First-principles data

At the r2SCAN+rVV10 level, the etch step (*Si)SiH3 + H(g) → *Si• + SiH4(g) (H• breaking the last Si-Si back bond; once the site has reacted with 2 H2) on Si(111) capped by a monolayer of H, one on each topmost Si (cell area 1.15 nm²) shows a zero-point vibrational energy correction to the overall reaction energy, separated reactants to separated products of 0.14 eV. According to r2SCAN+rVV10, the etch step (*N)2SiF2 + HF(g) + H2O(g) → (*N)SiF3 + *NH + H2O(g) (HF breaking the Si-N back bond, with H2O as the proton's relay; once the site has reacted with 1 HF) on non-crystalline Si3N4 with areal densities of 4.3 fluorine atoms/nm² and 4.3 NH groups/nm² (fourfold-coordinated Si, initially 1.58/1.58 Å from its F neighbors and 1.72/1.74 Å from its N neighbors, 1.72 Å bond dissociates, 1.16 nm² simulation cell) (remark: its edge-sharing tetrahedra may be unusually reactive; one patch of a glass that a learned potential made; one site of one small amorphous model; the surface is metastable, as it has a lower form) has a zero-point contribution to ΔE_rxn from separated reactants to separated products of 0.12 eV. According to r2SCAN+rVV10, the ligand transfer F* + Hhfac → hfac* + HF, which hands hfac to a top Al atom (originally bonded to 3 O and 3 F) on fluorinated α-Al2O3 (0001) surface with an F coverage of 15.3 nm⁻² (cell area 1.37 nm²) (remark: the ligand ends on another atom) has a zero-point vibrational energy correction to the overall reaction energy, separated reactants to separated products of -0.14 eV. At the r2SCAN+rVV10 level, the reaction O-H* + HfCl4 → O-HfCl3* + HCl (first ligand exchange) on amorphous Ta2O5 with a surface OH density of 4.7 nm⁻² (simulation cell of area 1.27 nm²) (remark: one patch of a glass that a learned potential made; other bonds change too) shows a change in zero-point energy from isolated reactants to isolated products of -0.12 eV. At the r2SCAN+rVV10 level, the reaction H(g) + H* → H2(g) (abstraction by a radical) at a surface Ga atom on H/GaN(0001) (three-quarters of the surface atoms H-terminated, A = 1.05 nm² per cell) shows a zero-point vibrational energy (ZPVE) correction to the reaction energy between separated reactants and separated products of 0.07 eV. According to r2SCAN+rVV10, the reaction Si2H5* → SiH(SiH3)* + H* (decomposition of an adsorbed fragment; the group's H moves to a surface Si atom that is three or more bonds from its site, and its Si atom bonds to a surface Si atom that is bonded to its site) at the two atoms of one dimer (Si-Si2H5 and Si-H) on otherwise clean Si0.5Ge0.5(001)-(2×1) coherently strained to Si (−2.0% strain) (surface supercell of 2.36 nm²) (remark: one random arrangement of the alloy) has a zero-point energy correction to the reaction energy of -0.01 eV. At the r2SCAN+rVV10 level, the reaction O-H* + Hf(NMe2)4 → O-Hf(NMe2)3* + HNMe2 (first ligand exchange) on 4H-SiC(0001), with one OH on each top Si atom (surface supercell of 0.98 nm²) (remark: on the hexagonally stacked one of this polytype's two terraces; other bonds change too) shows a zero-point vibrational energy (ZPVE) correction to the reaction energy between separated reactants and separated products of 0.04 eV. According to r2SCAN+rVV10, the reaction La-O + H2O → La-OH + H-O of one molecule with one La-O bond in glassy La2Si2O7 (a single bond of length 2.75 Å selected for low TS energy, target La bound to 8 O, departing O bound to 1 Si plus 2 La at 92° and 98° from the bond) (remark: a learned potential made the glass; other bonds change too; the attacked bond doesn't fully break; the product is barely a minimum) has a reaction-energy zero-point correction ΔZPE (free gas and pristine glass as reference) of 0.08 eV. At the r2SCAN+rVV10 level, the reaction SiH2Cl2 → SiH2Cl* + Cl* (dissociative adsorption) on Ir(111) surface, no adsorbates or surface termination groups (surface supercell of 1.02 nm²) (remark: other bonds change too) shows a ZPE(product) − ZPE(separated reactants) of -0.03 eV. At the r2SCAN+rVV10 level, the etch step *RuOCl + *Cl → RuOCl2(g) (the Ru is an adatom, and takes Cl from the terrace) on Ru(0001) with 1.0 Cl/nm² on the terrace (cell area 1.01 nm²) (remark: the open-shell product is less sure) shows a zero-point energy correction to the reaction energy, products separated of -0.04 eV. According to r2SCAN+rVV10, the ligand transfer O* + SO2Cl2 → O-SO2Cl* + Cl*, which hands Cl to a top Cu atom (originally bonded to 1 O) on clean Cu2O(111) surface (cell area 1.24 nm²) has a ZPVE correction to ΔE_rxn (product relative to separated reactants) of 0.02 eV. According to r2SCAN+rVV10, the reaction Ge2H6(g) + Cl* → GeH3* + GeH3Cl(g) (exchange with a surface group; the two bonds swap partners) at a surface Ge atom on chlorine-covered germanium (111) surface (surface supercell of 1.25 nm²) has a zero-point vibrational energy (ZPVE) correction to the reaction energy between separated reactants and separated products of 0.02 eV. At the r2SCAN+rVV10 level, the etch step HCl(g) → Cl (on 2 Sr) + H (on 1 OH) (HCl splitting its H-Cl bond, starting over Sr and O) on hydroxylated tetragonal SrTiO3(001), SrO-ended, with 3.3 OH that bridge two Sr and 3.3 lattice OH per nm² (cell area 1.21 nm²) (remark: the surface is metastable, as it has a lower form) shows a ZPVE correction to ΔE_rxn (product relative to separated reactants) of 0.15 eV. At the r2SCAN+rVV10 level, the reaction Na-O + H2O → Na-OH + H-O of one molecule with one Na-O bond in glassy Na2Si2O5 (at one 2.2 Å bond picked for a low transition state and for a low product, with the attacked Na bonded to 3 O, and the leaving O to 1 Si and 2 Na at angles of 87° and 145° to the bond) (remark: a learned potential made the glass; other bonds change too; the product is barely a minimum) shows a reaction-energy zero-point correction ΔZPE (free gas and pristine glass as reference) of 0.08 eV. According to r2SCAN+rVV10, the etch step XeF2(g) → 2 F (each on 1 Ti) + Xe (on 1 Ti) (XeF2 breaking its Xe-F bond) on clean TiC(100) surface (cell area 1.21 nm²) has a ZPVE correction to ΔE_rxn (product relative to separated reactants) of 0.01 eV. At the r2SCAN+rVV10 level, the etch step *NiCl + *Cl → NiCl2(g) (the Ni is an adatom, and takes Cl from the terrace) on NiAl(110) with a terrace Cl coverage of 4.3 nm⁻² (cell area 0.92 nm²) (remark: the open-shell product is less sure) shows a zero-point energy correction to the reaction energy, products separated of -0.03 eV. At the r2SCAN+rVV10 level, the etch step *RhF + *F → RhF2(g) (the Rh is an adatom, and takes F from the terrace) on Rh(111) with 9.1 F/nm² on the terrace (cell area 0.99 nm²) (remark: another form of the site takes a further ligand with no barrier; its electronic state is in doubt; r2SCAN+rVV10's magnetism here may be an artefact; the open-shell product is less sure) shows a zero-point energy correction to the reaction energy, products separated of -0.02 eV. At the r2SCAN+rVV10 level, the reaction La-O + HF → La-F + H-O of one molecule with one La-O bond in amorphous La2O3 (at one 2.46 Å bond picked as typical, with the attacked La bonded to 7 O, and the leaving O to 4 La at angles of 104°, 106° and 135° to the bond) (remark: a learned potential made the glass; other bonds change too; the molecule falls apart with no barrier) shows a reaction-energy zero-point correction ΔZPE (free gas and pristine glass as reference) of 0.11 eV. At the r2SCAN+rVV10 level, the etch step HF(g) → F (on 2 In) + H (on 1 O) (HF splitting its H-F bond, starting over In and O) on clean bixbyite In2O3(111) surface (in-plane cell area of 1.78 nm²) shows a ZPE correction to ΔE_rxn (product relative to separated reactants) of 0.09 eV. At the r2SCAN+rVV10 level, the etch step HBr(g) → Br (on 1 Ge) + H (on 1 O) (HBr splitting its H-Br bond, starting over Ge and O) on clean (110) face of GeO2 in the tetragonal rutile structure (in-plane cell area of 1.07 nm²) (remark: sensitive to the slab's thickness) shows a ZPE correction to ΔE_rxn (product relative to separated reactants) of 0.16 eV. At the r2SCAN+rVV10 level, the reaction BH3(g) + H* → BH2* + H2(g) (exchange with a surface group; the two bonds swap partners) at a surface Si atom on H-covered Si0.75Ge0.25(001)-2×1, strained to the lattice of Si (−1.0%) (2.36 nm² cell) (remark: one random arrangement of the alloy; other bonds change too) shows a zero-point vibrational energy (ZPVE) correction to the reaction energy between separated reactants and separated products of -0.09 eV. At the r2SCAN+rVV10 level, the ligand transfer O* + Hhfac → O-H* + hfac*, which hands hfac to a top Mo atom (originally bonded to 6 O) on α-MoO3 (010), clean surface (cell area 1.29 nm²) (remark: a surface atom is also pulled from its site; the slab may be too thin) shows a ZPVE correction to ΔE_rxn (product relative to separated reactants) of -0.07 eV. According to r2SCAN+rVV10, the ligand transfer F* + Sn(acac)2 → acac* + SnF(acac), which hands acac to a top Ga atom (originally bonded to 3 F and 2 O) on (010) surface of fluorinated β-Ga2O3, 11.6 F atoms/nm² (cell area 1.37 nm²) (remark: the surface is metastable, as it has a lower form) has a zero-point vibrational energy correction to the overall reaction energy, separated reactants to separated products of 0.00 eV. According to r2SCAN+rVV10, the reaction O-ZnEt* + OH → O-Zn(OH)* + Et (ligand's substitution by a radical; following O-H* + ZnEt2 → O-ZnEt* + C2H6; the grafted Zn is bonded to one O and one OH of the surface) on hydroxylated wurtzite ZnO(0001), with 5.6 bridging OH per nm² (1.08 nm² cell) (remark: the polar slab has an unscreened field) has a zero-point vibrational energy (ZPVE) correction to the reaction energy between separated reactants and separated products of 0.03 eV. At the r2SCAN+rVV10 level, the etch step *Mg + *OH + HBr(g) → *Mg-Br + H2O(g) (HBr turning OH into H2O) on hydroxylated MgO(111), with 13.1 bridging OH per nm² (0.91 nm² cell) shows a zero-point contribution to ΔE_rxn from separated reactants to separated products of 0.07 eV. According to r2SCAN+rVV10, the reaction Cl* + H* → HCl(g) (recombinative desorption) at neighbouring atoms of two dimers in one row (Ge-Cl and Ge-H) on otherwise H-covered Ge(001)-2×1, with one As atom as the first atom's partner in its dimer (no H on As, 2.56 nm² cell) has a zero-point vibrational energy (ZPVE) correction to the reaction energy for forming the separated products of -0.06 eV. At the r2SCAN+rVV10 level, the reaction Cl* + H* → HCl(g) (recombinative desorption) at neighbouring atoms of two dimers in one row (Si-Cl and Si-H) on otherwise clean silicon(001)-2×1 with one arsenic atom in the nearest like top site not bonded to the site (surface supercell of 2.36 nm²) shows a zero-point vibrational energy (ZPVE) correction to the reaction energy for forming the separated products of -0.08 eV. According to r2SCAN+rVV10, the reaction O-H* + (O)2Sn(NMe2)2* → (O)3Sn(NMe2)* + HNMe2 (later ligand exchange; following O-H* + Sn(NMe2)4 → O-Sn(NMe2)3* + HNMe2 and then O-H* + O-Sn(NMe2)3* → (O)2Sn(NMe2)2* + HNMe2; the grafted Sn is bonded to two O of the surface) on hydroxylated rutile SnO2(110) with 4.7 terminal OH and 4.7 bridging OH per nm² (surface supercell of 1.29 nm²) (remark: sensitive to the slab's thickness; the proton has already passed before the step; the starting fragment isn't quite the equation's) has a zero-point vibrational energy (ZPVE) correction to the reaction energy for forming the separated products of -0.10 eV. According to r2SCAN+rVV10, the reaction Al-O + H2O → Al-OH + H-O of one molecule with one Al-O bond in glassy Al3O3N (one representative bond, length 1.79 Å, reacting Al center with 2 O and 2 N neighbors, departing O with 3 Al at 89° and 131° relative to the bond) (remark: a learned potential made the glass; other bonds change too; the attacked bond doesn't fully break) has a reaction-energy zero-point correction ΔZPE (free gas and pristine glass as reference) of 0.15 eV. According to r2SCAN+rVV10, the etch step (*O)3Si(CH3) + HF(g) → (*O)2SiF(CH3) + *OH (HF breaking the Si-O back bond) on a-SiO2 with 4.1 Si-CH3 groups/nm² (Si site with initial Si-O bond lengths of 1.62, 1.64 and 1.67 Å and Si-C of 1.85 Å, cleavage of the 1.62 Å bond, 1.45 nm² surface cell) (remark: may include the release of crowding strain; one patch of a glass that a learned potential made; one site of one small amorphous model) has a ZPE correction to ΔE_rxn (product relative to separated reactants) of 0.07 eV. According to r2SCAN+rVV10, the reaction N-AlMe(OiPr)* + H → N-AlMe(OCMe2)* + H2 (hydrogen abstraction by a radical; following N-H* + AlMe2(OiPr) → N-AlMe(OiPr)* + CH4; the grafted Al is bonded to one N and one NH2 of the surface) on NH2- and H-covered AlN(10-10), each outermost Al bearing one NH2 and each outermost N one H (surface supercell of 0.93 nm²) has a zero-point vibrational energy (ZPVE) correction to the reaction energy between separated reactants and separated products of -0.10 eV. At the r2SCAN+rVV10 level, the reaction Mg-O + H2O → Mg-OH + H-O of one molecule with one Mg-O bond in glassy MgSiO3 (at a representative 2.35 Å Mg–O bond, with the attacked Mg coordinated by 6 O, and the leaving O by 1 Si and 3 Mg at 79°, 113° and 126° to that bond) (remark: a learned potential made the glass; other bonds change too; the molecule falls apart with no barrier) shows a reaction-energy zero-point correction ΔZPE (free gas and pristine glass as reference) of 0.11 eV.